First-principles data

In2Zr5N3 (space group R-3m, #166) | phonons alone in r2SCAN, at 300 K | electronic mean free path ℓ at room temperature from r²SCAN, with any spin–orbit coupling correction included 4.3 nm | phonon-limited electrical resistivity at room temperature (r2SCAN, including any spin-orbit correction) 63.97 μΩ cm
TiMoNi6 (space group Pmm2, #25) | phonons alone in r2SCAN, at 300 K | electronic mean free path ℓ at room temperature from r²SCAN, with any spin–orbit coupling correction included 5.4 nm | phonon-limited electrical resistivity at room temperature (r2SCAN, including any spin-orbit correction) 31.68 μΩ cm
Pt7Cu (space group Fm-3m, #225) | the Boltzmann equation for a metal (on r2SCAN's electron-phonon coupling, with PBEsol's spin-orbit correction) | electronic mean free path ℓ at room temperature from r²SCAN, with any spin–orbit coupling correction included 5.3 nm | ρph(300 K) 14.22 μΩ cm | 300 K resistivity of 8-nm-wide square nanowires from r2SCAN, corrected for spin-orbit interaction where applicable 22.4 μΩ cm | Drude momentum relaxation time of electrons at room temperature in r2SCAN, with any spin-orbit coupling correction included 9.2 fs | r2SCAN electrical resistivity anisotropy ratio (max/min, including any SOC correction) 1.00 | ρph(300 K) along the best-conducting direction (r2SCAN, SOC-corrected where applicable) 14.22 μΩ cm
BaN (space group C2/m) | phonons alone in r2SCAN, at 300 K | electronic mean free path ℓ at room temperature from r²SCAN, with any spin–orbit coupling correction included 3.6 nm | phonon-limited electrical resistivity at room temperature (r2SCAN, including any spin-orbit correction) 74.45 μΩ cm
SrMgAg2 (space group P63/mmc, #194) | phonons alone in r2SCAN, at 300 K | electronic mean free path ℓ at room temperature from r²SCAN, with any spin–orbit coupling correction included 13.2 nm | phonon-limited electrical resistivity at room temperature (r2SCAN, including any spin-orbit correction) 10.69 μΩ cm
Y4Al2O (space group I4/mmm) | phonons alone in r2SCAN, at 300 K | electronic mean free path ℓ at room temperature from r²SCAN, with any spin–orbit coupling correction included 6.5 nm | phonon-limited electrical resistivity at room temperature (r2SCAN, including any spin-orbit correction) 112.09 μΩ cm
ZrRh6Ge4 (space group P-6m2, #187) | phonons alone in r2SCAN, at 300 K | electronic mean free path ℓ at room temperature from r²SCAN, with any spin–orbit coupling correction included 5.0 nm | ρph(300 K) 47.71 μΩ cm
LuAlSi (space group Cmcm) | the Boltzmann equation for a metal (on r2SCAN's electron-phonon coupling, with PBEsol's spin-orbit correction) | electronic mean free path ℓ at room temperature from r²SCAN, with any spin–orbit coupling correction included 14.1 nm | phonon-limited electrical resistivity at room temperature (r2SCAN, including any spin-orbit correction) 14.83 μΩ cm | 300 K resistivity of 8-nm-wide square nanowires from r2SCAN, corrected for spin-orbit interaction where applicable 23.8 μΩ cm | Drude relaxation time at room temperature 16.4 fs | r2SCAN electrical resistivity anisotropy ratio (max/min, including any SOC correction) 2.47 | ρph(300 K) along the best-conducting direction (r2SCAN, SOC-corrected where applicable) 10.77 μΩ cm
Nb2B (space group I4/m) | phonons alone in r2SCAN, at 300 K | electronic mean free path ℓ at room temperature from r²SCAN, with any spin–orbit coupling correction included 4.7 nm | ρph(300 K) 29.05 μΩ cm
CaCu5 (space group P6/mmm) | phonons alone in r2SCAN, at 300 K | electronic mean free path ℓ at room temperature from r²SCAN, with any spin–orbit coupling correction included 18.1 nm | phonon-limited electrical resistivity at room temperature (r2SCAN, including any spin-orbit correction) 5.77 μΩ cm
LaPd2Ge2 (space group I4/mmm) | phonons alone in r2SCAN, at 300 K | electronic mean free path ℓ at room temperature from r²SCAN, with any spin–orbit coupling correction included 5.0 nm | phonon-limited electrical resistivity at room temperature (r2SCAN, including any spin-orbit correction) 28.20 μΩ cm
Sc2N (space group R-3m, #166) | phonons alone in r2SCAN, at 300 K | electronic mean free path ℓ at room temperature from r²SCAN, with any spin–orbit coupling correction included 4.5 nm | phonon-limited electrical resistivity at room temperature (r2SCAN, including any spin-orbit correction) 32.04 μΩ cm